* clean ruthenium (0001) surface, reaction RuCp2 → C10H9Ru* + H* (by C-H scission; RuCp2 = bis(cyclopentadienyl)ruthenium) at a full inhibitor layer of (dimethylamino)trimethylsilane (bound by SiMe3(NMe2) → SiC5H14N* + ½ H2; 1.9 per nm²), less one molecule per cell,, at a gas pressure of 10 Pa, in a 1.57 nm² simulation cell: transition-state theory on rev-vdW-DF2//r2SCAN+rVV10 (remark: not checked against measurements; other bonds change too; the inhibitors move aside, over an unknown barrier; with estimated vibrations) log10 of the net rate per site in s⁻¹ at 150 °C, ignoring competing reactions 4.2, log10 of the net rate per site in s⁻¹ at 250 °C, ignoring competing reactions 4.2, log10 of the net rate per site in s⁻¹ at 350 °C, ignoring competing reactions 4.1
* a-Si₃N₄ slab terminated by NH₂ (4.3 nm⁻²) and NH (4.3 nm⁻²), reaction NH2* + EtOH → OEt* + NH3 (EtOH = ethanol), at a gas pressure of 10 Pa, in a 1.16 nm² simulation cell: transition-state theory on r2SCAN+rVV10 (remark: this method missed its lab check on sticking probabilities; its edge-sharing tetrahedra may be unusually reactive; one patch of a glass that a learned potential made; the slab has a lower form; with estimated vibrations) log10 of the net rate per site in s⁻¹ at 150 °C, ignoring competing reactions -10.3, log10 of the net rate per site in s⁻¹ at 250 °C, ignoring competing reactions -8.6, log10 of the net rate per site in s⁻¹ at 350 °C, ignoring competing reactions -7.5, log10 of the net rate per site in s⁻¹ at 450 °C, ignoring competing reactions -6.6
* amorphous SiO2 with 4.1 OH per nm², reaction O-H* + Ru(C6H6)(chd) → O-Ru(C6H6)(chd·H)* (Ru(C6H6)(chd) = (benzene)(1,3-cyclohexadiene)ruthenium) at a full inhibitor layer of (dimethylamino)trimethylsilane (bound by SiMe3(NMe2) + H* → SiC3H9* + C2H7N; 2.8 per nm²), 1.45 nm² cell, gas at 10 Pa: transition-state theory on HSE06-D3(BJ)//r2SCAN+rVV10 (remark: not checked against measurements; a spectator ligand has slipped on or left its metal; one patch of a glass that a learned potential made; the product can fall back, so it assumes a further step that takes 1 s; the slab has a lower form; with estimated vibrations) log10 of the net rate per site in s⁻¹ at 150 °C, ignoring competing reactions -45.8, log10 of the net rate per site in s⁻¹ at 250 °C, ignoring competing reactions -40.0, log10 of the net rate per site in s⁻¹ at 350 °C, ignoring competing reactions -36.0